Compound & Symmetry & Case & Method & Remark & Result \\
\hline
In6 N5 P1 & P31m, #157 & (10-10)-oriented surface, 10.9 Å thick film & DFT-PBEsol & - & valence band maximum below the vacuum level 5.0 eV \\
CsRbNi2Cl6 & P-6m2 & - & PBE+U & doubtful & conduction-band effective mass 4.72 mₑ \\
Mo1 Nb1 O8 Ta1 V1 & Cmm2, #35 & - & DFT-PBE & - & cell volume per atom 12 A^3/atom \\
SnSi3 & P-4m2 & neutral Si vacancy (next to 2 Si and 2 Sn), 32-atom cell & DFT-PBEsol & - & avg. 1NN radial relaxation around the defect (+ outward, − inward) -0.230 angstrom; displacement d_max of the most displaced host atom 0.480 angstrom \\